Calculated properties

Within GGA-PBEsol, Sn3Si3P8 in P-6 is found to have a formation energy per atom of 0.19 eV atom⁻¹.
Within PET-OMat-S (machine-learned potential), the Mn-Ni compound Mn3Ni5 in Im-3m is found to have a formation energy per atom of -0.03 eV atom⁻¹.
Mg2CdZnO4 (magnesium cadmium zinc oxide) in Pm was studied in GGA-PBEsol, where its formation energy per atom equals -1.96 eV atom⁻¹.
HfSi3C3Sn in P3m1 was studied in LAK (remark: doubtful: it includes the strain energy of another functional's geometry), where its formation energy per atom equals 0.24 eV atom⁻¹.
Within PBE+U, Na11Li3Co2O9 (sodium lithium cobalt oxide) in P3 is found to have a formation energy per atom of -1.53 eV atom⁻¹.
Ba2BiTaO6 (barium bismuth tantalum oxide) in P2_1/c was studied in GGA-PBEsol, where its formation energy per atom equals -2.54 eV atom⁻¹.
MgZn7O8 in Pm was studied in SevenNet-l3i5 (machine-learned potential), where its formation energy per atom equals -1.59 eV atom⁻¹.
Within PET-OMat-S (machine-learned potential), HgZn5Te6 (mercury zinc telluride) in Pm is found to have a formation energy per atom of -0.41 eV atom⁻¹.
the W-Sn compound WSn2 in P6_422 was studied in GGA-PBE, where its formation energy per atom equals 0.52 eV atom⁻¹.
ScAsO4 in I-4 was studied in revPBE+D3(BJ)-ATM, where its formation energy per atom equals -2.02 eV atom⁻¹.
ScCuS2 (scandium copper sulfide) in P3m1 was studied in SCAN, where its formation energy per atom equals -1.53 eV atom⁻¹.
the Au-Ag-Zn compound Au2Ag3Zn3 in P4mm was studied in LDA, where its formation energy per atom equals -0.14 eV atom⁻¹.
Within LDA, PbZrO3 (lead zirconium oxide) in Amm2 (remark: doubtful: it includes the strain energy of another functional's geometry) is found to have a formation energy per atom of -2.77 eV atom⁻¹.
An ultrathin sheet of Sb4Se3Te3 was studied in WC (remark: doubtful: it includes the strain energy of another functional's geometry), where its formation energy per atom equals -0.17 eV atom⁻¹.
Within r²SCAN, Ge2Al2Te5 in P-3m1 (remark: doubtful: it includes the strain energy of another functional's geometry) is found to have a formation energy per atom of -0.22 eV atom⁻¹.
ZrSi (zirconium silicide) in Cmmm was studied in GGA-PBE, where its formation energy per atom equals -0.57 eV atom⁻¹. Experimentally, ZrSi (phase not stated) has a formation enthalpy of -35.4 kcal/mol, or -0.768 eV/atom (298 K).
Within r²SCAN, TiWAgCu2 in I4mm is found to have a formation energy per atom of 0.25 eV atom⁻¹.
Sc2SrB2O7 in R32 was studied in GGA-PBEsol, where its formation energy per atom equals -3.02 eV atom⁻¹.
Within PBE+U, Sr3MnFeO6 (strontium manganese iron oxide) in R-3c is found to have a formation energy per atom of -2.58 eV atom⁻¹.
Within GGA-PBEsol, Cs3LuBr6 (cesium lutetium bromide) in Fm-3m is found to have a formation energy per atom of -1.94 eV atom⁻¹.
HfFe6Ge6-type Sn6Mn6Lu was studied in LDA (remark: doubtful: it includes the strain energy of another functional's geometry), where its formation energy per atom equals -0.06 eV atom⁻¹.
Within rev-vdW-DF2, MoReTe4 (molybdenum rhenium telluride) in P-6m2 (remark: doubtful) is found to have a formation energy per atom of -0.01 eV atom⁻¹.
Within LDA, GeSnO2 in P4mm (remark: doubtful: it includes the strain energy of another functional's geometry) is found to have a formation energy per atom of -1.41 eV atom⁻¹.
Na2ZnS2 (sodium zinc sulfide) in P2_1/c was studied in LDA, where its formation energy per atom equals -1.12 eV atom⁻¹.
Within GGA-PBEsol, CoSb6S2 in P-62m is found to have a formation energy per atom of 0.17 eV atom⁻¹.
Within GGA-PBE, Cr8Ni12B6Sn3 in Fm-3m is found to have a formation energy per atom of -0.09 eV atom⁻¹.
SnTiSe4 (tin titanium selenide) in P-3m1 was studied in PBE+D3(BJ), where its formation energy per atom equals -0.70 eV atom⁻¹.
Within optB86b-vdW, W3SnS8 (tungsten tin sulfide) in Imm2 (remark: doubtful: it includes the strain energy of another functional's geometry) is found to have a formation energy per atom of -0.65 eV atom⁻¹.
Within GGA-PBEsol, InAlO3 (indium aluminum oxide) in Imma is found to have a formation energy per atom of -2.33 eV atom⁻¹.
Within LDA, H2TaSbS6 in R3 (remark: doubtful: it relaxed to a cell whose proportions differ from the given one's by over 8%) is found to have a formation energy per atom of -0.36 eV atom⁻¹.
Within GGA-PBEsol, Ta3W3N4 (tantalum tungsten nitride) in P4mm is found to have a formation energy per atom of -0.80 eV atom⁻¹.
LiTmMnO4 (lithium thulium manganese oxide) in P4/nmm was studied in PBE+U, where its formation energy per atom equals -2.62 eV atom⁻¹.